Calculated properties

| Compound | System | Theory | Remark | Nearest-neighbour F_ads–Al_surf distance [angstrom] |
|---|---|---|---|---|
| atomic F adsorbed on Al-terminated Al3Ta(110) precovered with 8.6 C per nm² | 1.4 nm² cell | rev-vdW-DF2 | the surface itself rearranges; the layer rearranges into a lower form than its reference; an adsorbed state may be short-lived; the layer has a lower arrangement that the search missed; may include a further rebuilding of the surface | 1.88 |